| formula | system | method | remark | result |
|---|---|---|---|---|
| methylated amorphous SiO2 (a model of SiOCH), with 2.8 Si-CH3 and 1.4 OH per nm² | reaction O-H* + Si(OH)(OtBu)3 → O-Si(OtBu)3* + H2O (Si(OH)(OtBu)3 = tris(tert-butoxy)(hydroxy)silane), 1.45 nm² cell, gas at 10 Pa | transition-state theory on ωB97M-V//r2SCAN+rVV10 | r2SCAN+rVV10 missed its lab check on sticking probabilities; one patch of a glass that a learned potential made; the slab may have a lower form; with estimated vibrations | common logarithm of the net per-site reaction rate in s⁻¹ at 150 °C, competition from other reactions ignored -10.6; common logarithm of the net per-site reaction rate in s⁻¹ at 250 °C, competition from other reactions ignored -9.4; common logarithm of the net per-site reaction rate in s⁻¹ at 350 °C, competition from other reactions ignored -8.6; common logarithm of the net per-site reaction rate in s⁻¹ at 450 °C, competition from other reactions ignored -7.9 |
| a-Al2O3 with a surface OH coverage of 7.2 per nm² | reaction O-H* + SiMe(NMe2)3 → O-SiMe(NMe2)2* + HNMe2 (SiMe(NMe2)3 = tris(dimethylamino)(methyl)silane), lateral cell area 1.11 nm², under 10 Pa of gas | transition-state theory on ωB97M-V//r2SCAN+rVV10 | r2SCAN+rVV10 missed its lab check on sticking probabilities; a higher saddle may lie on the way; one patch of a glass that a learned potential made; the slab has a lower form | common logarithm of the net per-site reaction rate in s⁻¹ at 150 °C, competition from other reactions ignored -1.6; common logarithm of the net per-site reaction rate in s⁻¹ at 250 °C, competition from other reactions ignored -2.4; common logarithm of the net per-site reaction rate in s⁻¹ at 350 °C, competition from other reactions ignored -2.9; common logarithm of the net per-site reaction rate in s⁻¹ at 450 °C, competition from other reactions ignored -3.3 |
| Ru(0001) (clean surface) | reaction Hf(OiPr)4 → C12H27HfO4* + H* (by C-H scission; Hf(OiPr)4 = tetraisopropoxohafnium) at a full inhibitor layer of (dimethylamino)trimethylsilane (bound by SiMe3(NMe2) → SiC5H14N* + ½ H2; 1.9 per nm²), lateral cell area 1.57 nm², under 10 Pa of gas | transition-state theory on optB88-vdW//r2SCAN+rVV10 | not checked against measurements; an unconfirmed saddle; assumes that the H is carried off; the inhibitors move aside, over an unknown barrier; with estimated vibrations | common logarithm of the net per-site reaction rate in s⁻¹ at 150 °C, competition from other reactions ignored -0.6; common logarithm of the net per-site reaction rate in s⁻¹ at 250 °C, competition from other reactions ignored -1.4; common logarithm of the net per-site reaction rate in s⁻¹ at 350 °C, competition from other reactions ignored -1.9 |
| a-Si3N4 slab terminated by NH2 (4.3 nm⁻²) and NH (4.3 nm⁻²) | reaction NH2* + HexSH → C6H13S* + NH3 (HexSH = hexanethiol), lateral cell area 1.16 nm², under 10 Pa of gas | transition-state theory on r2SCAN+rVV10 | this method missed its lab check on sticking probabilities; a higher saddle may lie on the way; its edge-sharing tetrahedra may be unusually reactive; one patch of a glass that a learned potential made; the slab has a lower form | common logarithm of the net per-site reaction rate in s⁻¹ at 150 °C, competition from other reactions ignored -5.3; common logarithm of the net per-site reaction rate in s⁻¹ at 250 °C, competition from other reactions ignored -4.7; common logarithm of the net per-site reaction rate in s⁻¹ at 350 °C, competition from other reactions ignored -4.3; common logarithm of the net per-site reaction rate in s⁻¹ at 450 °C, competition from other reactions ignored -4.0 |
| a-HfO2 with a surface OH coverage of 6.7 per nm² | reaction Ru(tmm)(CO)3 → Ru(tmm)(CO)2* + CO (Ru(tmm)(CO)3 = tricarbonyl(trimethylenemethane)ruthenium) at a full inhibitor layer of acetic acid (bound by AcOH + OH* → C2H3O2* + H2O; 6.7 per nm²), lateral cell area 1.19 nm², under 10 Pa of gas | transition-state theory on optB88-vdW//r2SCAN+rVV10 | not checked against measurements; a structure isn't fully relaxed; a surface atom is drawn up, over an unknown barrier; from a constrained structure, not a true saddle; one patch of a glass that a learned potential made; other bonds change too; the final products' energy is unknown; with estimated vibrations | common logarithm of the net per-site reaction rate in s⁻¹ at 150 °C, competition from other reactions ignored -44.9; common logarithm of the net per-site reaction rate in s⁻¹ at 250 °C, competition from other reactions ignored -36.4; common logarithm of the net per-site reaction rate in s⁻¹ at 350 °C, competition from other reactions ignored -30.6 |
| clean TiN(100) | reaction MoF6 → MoF5* + F* at a full inhibitor layer of butylphosphonic acid (bound by BuPO3H2 → PC4H10O3* + ½ H2; 5.6 per nm²), lateral cell area 1.78 nm², under 10 Pa of gas | transition-state theory on r2SCAN+rVV10 | not checked against measurements; from a constrained structure, not a true saddle; its electronic state is in doubt; the adsorbed precursor is ionized, so this holds only at about one per cell; the final products' energy is unknown; with estimated vibrations | common logarithm of the net per-site reaction rate in s⁻¹ at 250 °C, competition from other reactions ignored -48.7; common logarithm of the net per-site reaction rate in s⁻¹ at 400 °C, competition from other reactions ignored -38.0; common logarithm of the net per-site reaction rate in s⁻¹ at 550 °C, competition from other reactions ignored -31.2 |